Calculated properties

When the Cl-F pair (both atoms off-center substitutionals on Ru sites) in elemental ruthenium (P6₃/mmc, No. 194) (96-atom supercell, d(Cl–F) = 2.58 Å, site separation 2.71 Å, no common host neighbours, Cl coordinated by 4 Ru, F by 3 Ru) is calculated with DFT-r2SCAN, the minimum F-Ru distance is 2.12 Å and the off-center displacement of F is 0.78 Å.